Calculated properties

With r²SCAN, we obtain for S at the (11-22)[1-100] symmetric tilt grain boundary in hcp Ru (one solute atom per 0.95 nm²) (remark: not checked against measurements; the host has moments that may be an artifact) a ΔE_seg,FS from substitutional bulk Ru, solute in as-cleaved position, negative if bound of -4.21 eV.